Computed values

Fe2Co6NiSi3 (space group I4/mmm) (+1% uniaxial strain along [100]) was studied in MACE-MPA-0 (machine-learned potential), where its volume equals 11.0 Å³/atom.
Within LDA, LiScO2 (space group P41212, #92) is found to have a mean electron effective mass of 0.61 m_e.
Within PET-OMat-S (machine-learned potential), Ru2Ir5Co5 (space group P3m1) is found to have a lowest optical phonon at the zone centre (negative if imaginary) of 32.42 cm⁻¹.
Au4NiIn2Sn (space group Pmm2) was studied in PBEsol, where its volume equals 19.1 Å³/atom.